Calculated properties

## Mn$_2$Mg$_2$Te$_3$Se (Fmm2)
CAM-B3LYP results
remark: not the ground state
calculated VBM–CBM gap: 4.79 eV